DFT results

Task: estimate the vdW-DF-cx result for the (100) face of Rh2In2Sn [P4/mbm] (7.1 Å film).
Answer: WF 4.60 eV

Q: What does HSE give for the (10-10) surface of PdNi5 [P-62m] (3.8 Å film) (remark: doubtful)?
A: The WF is 4.08 eV.

Q: What does BLYP give for the (100) face of LaAu2GaSi [P4/nmm] (4.3 Å film)?
A: The WF is 3.36 eV.

Q: What does GGA-PBEsol give for the (010) face of Rh5Si3 [Pbam] (5.1 Å film)?
A: The WF is 4.35 eV.

Task: estimate the HSE result for the (101) face of PdNiSn4 [P4/mmm] (3.7 Å film) (remark: doubtful).
Answer: WF 4.26 eV

Q: What does HISS give for the (10-10) face of Sc3Zn4Si2 [P-62m] (16.7 Å film)?
A: The WF is 3.41 eV.

Q: What does N12 give for the (110) face of Mg2NbIr [F-43m] (13.5 Å film)?
A: The WF is 3.65 eV.

Q: What does r²SCAN give for the (101) face of PdIn4 [P4/nbm] (6.4 Å film)?
A: The WF is 4.19 eV.

Task: estimate the TM result for a slab model of the (110) surface of MgPtIn (about 11 Å thick, with Ga for the outermost In).
Answer: WF 3.92 eV

Task: estimate the HISS result for the (100) face of ScGe2 [Cmcm] (5.8 Å film).
Answer: WF 4.07 eV

Task: estimate the HSE result for the (110) face of Mn2ZnGa [Fm-3m] (6.2 Å film).
Answer: WF 4.30 eV

Task: estimate the HISS result for the (100) face of In2AlSb3 [Pmmn] (10.0 Å film).
Answer: WF 4.35 eV

Task: estimate the GGA-PBEsol result for the (100) face of HfZr5N5 [C2/m] (4.8 Å film).
Answer: WF 3.06 eV

Q: What does GGA-PBEsol give for the (110) face of CrZn4 [I4/m] (8.4 Å film)?
A: The WF is 4.19 eV.

Q: What does HSE give for the (110) face of pyrite-type RhO2 (5.1 Å film)?
A: The WF is 6.04 eV.

Q: What does GGA-PBEsol give for the (101) face of Hf5Te4 [I4/m] (14.1 Å film)?
A: The WF is 3.71 eV.